{"formula": "In₄PtSr", "sg": "P2₁/m, no. 11", "case": "neutral vacancy on the platinum sublattice (VPt), 24-atom supercell, elemental reference states", "xc": "hybrid DFT (HSE06)", "remark": "doubtful: it includes the strain energy of another functional's geometry", "ΔEf [eV]": 2.3}